| Formula | Symmetry | System | Theory | Remark | E − E(Cm order, 58% unlike pairs) [meV/atom] |
|---|---|---|---|---|---|
| monoclinic Al2Ga2BAs5 | Cm | Cm ordered phase, 53% dissimilar pairs | GFN1-xTB (tight binding) | doubtful: it includes the strain energy of another functional's geometry | 2.806 |
| monoclinic ZnHgSe2 | Pm | - | DFT (r2SCAN) | doubtful: it includes the strain energy of another functional's geometry | 4.069 |